LaCoN3 (P-1) / r2SCAN meta-GGA / magnitude of e²qQ/h at the Co site 38.0 MHz / highest pure quadrupole resonance frequency of cobalt 7.75 MHz
Na5CoO2S (P4/mmm) / r2SCAN meta-GGA / crystallographic density D_x 2.39 g cm⁻³
Sc5Rh4Zn (P4/mmm) / r2SCAN meta-GGA / shortest Sc–Rh distance 2.77 Å / shortest Sc–Zn distance 2.87 Å
Mn2FeCo (F-43m) / r2SCAN meta-GGA / unscreened free-electron (Drude) plasma energy 4.78 eV / lowest plasmon frequency 15.02 eV / solar absorptance of an opaque sample 44 % / daylight transmission at 10 nm thickness 17 % / mean ε2 over 800–2500 nm (interband only, no Drude term) 22
YNiAuSi2 (I-4m2) / r2SCAN meta-GGA / formation energy -0.7 eV per atom
Pt3Cu3Ga2 (Pmmm) / r2SCAN meta-GGA / ρλ along the worst axis 21.1 ×10⁻¹⁶ Ω m²
K5U2O4F9 (C2/c) / r2SCAN meta-GGA / O 2p electron count per atom (filled states) 4.5 / O 2p-band center vs. VBM (occupied states) -1.70 eV / F 2p electron count per atom (filled states) 5.6 / F 2p-band center vs. VBM (occupied states) -1.96 eV
Cs3Ag2ScCl8 (P-3m1) / r2SCAN+rVV10 / shortest Ag–Cl distance 2.38 Å / shortest Sc–Cl distance 2.48 Å / shortest Cs–Cl distance 3.21 Å
TiV5Sn2 (P-4m2) / r2SCAN meta-GGA / logarithmic volume derivative of the magnetic moment 2.25 / B 116 GPa
Zn2Ga8Al3 (Cmmm) / r2SCAN meta-GGA / mean Zn Bader volume 16.1 Å3 / mean Ga Bader volume 20.4 Å3 / mean Al Bader volume 13.2 Å3
C12H12Cl4N2Pt (P-1) / HSE06 hybrid DFT / calculated minimum vertical gap between the valence and conduction bands 2.09 eV / calculated fundamental gap including spin–orbit effects 1.80 eV / calculated SOC-corrected minimum direct gap 1.82 eV
Pd6Cu5Au (Cmmm) / r2SCAN meta-GGA / N_4d(E_F) of Pd in states/(eV·Pd atom) 0.54 / N_3d(E_F) of Cu in states/(eV·Cu atom) 0.40 / N_5d(E_F) of Au in states/(eV·Au atom) 0.40